Ca2SF2 (I4/mmm)
functional: PET-MAD-S 1.6+D3(BJ) (machine-learned potential)
maximum zone-centre phonon frequency ω_max of the modelled cell: 436.1 cm⁻¹

FeCoB (Ima2)
functional: HSE06
remark: doubtful
maximum zone-centre phonon frequency ω_max of the modelled cell: 577.0 cm⁻¹
ΔE_mix vs. I4/mcm Fe₂B and I4/mcm Co₂B: -56.64 meV atom⁻¹

HfZrS₄ (P2/m)
functional: HSE06+D3(BJ)
maximum zone-centre phonon frequency ω_max of the modelled cell: 363.7 cm⁻¹
ΔE_mix vs. R-3m HfS₂ and R-3m ZrS₂: 0.632 meV atom⁻¹

ScAgSe2 (C2/m)
functional: HSE06
maximum zone-centre phonon frequency ω_max of the modelled cell: 271.3 cm⁻¹

Li2CdSnSe4 (I-42m)
functional: LDA
maximum zone-centre phonon frequency ω_max of the modelled cell: 401.9 cm⁻¹

PbSn3Se3S (Amm2)
functional: PET-OMat-S (machine-learned potential)
maximum zone-centre phonon frequency ω_max of the modelled cell: 174.0 cm⁻¹

MgPtCu₂ (P4/mmm)
functional: PET-OMat-S (machine-learned potential)
maximum zone-centre phonon frequency ω_max of the modelled cell: 310.1 cm⁻¹

WAlSeS₃ (Amm2)
functional: r²SCAN
maximum zone-centre phonon frequency ω_max of the modelled cell: 447.0 cm⁻¹

Ca₂Ag₃In (Cm)
functional: PET-OMat-S (machine-learned potential)
maximum zone-centre phonon frequency ω_max of the modelled cell: 188.9 cm⁻¹

Cr₂SnGe₃ (Amm2)
functional: r²SCAN
maximum zone-centre phonon frequency ω_max of the modelled cell: 288.4 cm⁻¹
ΔE_mix vs. I4/mmm CrSn₂ and I4/mmm CrGe₂: 55.08 meV atom⁻¹

BaAl₂O₄ (C2)
functional: r²SCAN
maximum zone-centre phonon frequency ω_max of the modelled cell: 970.8 cm⁻¹

Cd₅HgS₆ (P1)
functional: rVV10
maximum zone-centre phonon frequency ω_max of the modelled cell: 301.7 cm⁻¹
ΔE_mix vs. P3221 HgS and P3221 CdS: 4.784 meV atom⁻¹

MgHgSn₂As₄ (I-4)
functional: r²SCAN
maximum zone-centre phonon frequency ω_max of the modelled cell: 287.3 cm⁻¹
ΔE_mix vs. I-42d HgSnAs₂ and I-42d MgSnAs₂: 2.591 meV atom⁻¹

GeSe₂O₈ (C2/m)
functional: r²SCAN+D3(BJ)
maximum zone-centre phonon frequency ω_max of the modelled cell: 1031 cm⁻¹

CsKLiInCl6 (P3m1)
functional: GGA-PBEsol
remark: doubtful: two programs disagree under PBEsol
maximum zone-centre phonon frequency ω_max of the modelled cell: 339.3 cm⁻¹

KNa₃C₄N₄ (Pm)
functional: r²SCAN
maximum zone-centre phonon frequency ω_max of the modelled cell: 2160 cm⁻¹
ΔE_mix vs. Pnma KCN and Pnma NaCN: 3.672 meV atom⁻¹

RbAu₃Ge (R3m)
functional: r²SCAN
maximum zone-centre phonon frequency ω_max of the modelled cell: 209.9 cm⁻¹

BaSrO₄ (Amm2)
functional: GGA-PBEsol
maximum zone-centre phonon frequency ω_max of the modelled cell: 917.4 cm⁻¹

Sr₃SiO (Imma)
functional: GGA-PBEsol
maximum zone-centre phonon frequency ω_max of the modelled cell: 350.3 cm⁻¹

BaPbHf2O6 (Cm)
functional: HSE06
maximum zone-centre phonon frequency ω_max of the modelled cell: 638.6 cm⁻¹

MgCdZn₂Se₃S (Cm)
functional: HSE06
maximum zone-centre phonon frequency ω_max of the modelled cell: 335.5 cm⁻¹
ΔE_mix vs. I-42m MgCdZn₂Se₄ and I-42m MgCdZn₂S₄: 4.000 meV atom⁻¹

NaO (C2/m)
functional: r²SCAN
maximum zone-centre phonon frequency ω_max of the modelled cell: 849.9 cm⁻¹

Mn₂FeAl (P4/mmm)
functional: SevenNet-0 (machine-learned potential)
maximum zone-centre phonon frequency ω_max of the modelled cell: 317.9 cm⁻¹

Ca₂C₄N₄Se₃S (P1)
functional: r²SCAN
maximum zone-centre phonon frequency ω_max of the modelled cell: 2077 cm⁻¹

L12 SnPt₃
functional: r²SCAN
maximum zone-centre phonon frequency ω_max of the modelled cell: 178.3 cm⁻¹
VRH Poisson's ratio: 0.368
longitudinal acoustic velocity (polycrystalline average): 4.160 km s⁻¹
polycrystalline transverse sound velocity: 1.901 km s⁻¹
Debye temperature from elastic wave velocities: 251.3 K

PbCl2F (I4/mmm)
functional: vdW-DF
maximum zone-centre phonon frequency ω_max of the modelled cell: 373.5 cm⁻¹

Sc₂Ga₂InN₅ (Immm)
functional: HSE06
maximum zone-centre phonon frequency ω_max of the modelled cell: 693.0 cm⁻¹

BeTe (F-43m)
functional: r²SCAN+D3(BJ)-ATM
maximum zone-centre phonon frequency ω_max of the modelled cell: 546.1 cm⁻¹

CdZn₃TeSSe₂ (Amm2)
functional: HSE06
maximum zone-centre phonon frequency ω_max of the modelled cell: 256.1 cm⁻¹
ΔE_mix vs. Amm2 CdZn₃S₂Se₂ and Amm2 CdZn₃Te₂Se₂: 51.96 meV atom⁻¹

KNaHOCl (Pm)
functional: r²SCAN
maximum zone-centre phonon frequency ω_max of the modelled cell: 3785 cm⁻¹
ΔE_mix vs. P21/m K₂HOCl and P21/m Na₂HOCl: 9.826 meV atom⁻¹

In₃BiPt (Cm)
functional: PET-OMat-S (machine-learned potential)
maximum zone-centre phonon frequency ω_max of the modelled cell: 142.8 cm⁻¹

Mg₄La₂ZnHg₃ (Amm2)
functional: PET-OMat-S (machine-learned potential)
maximum zone-centre phonon frequency ω_max of the modelled cell: 262.3 cm⁻¹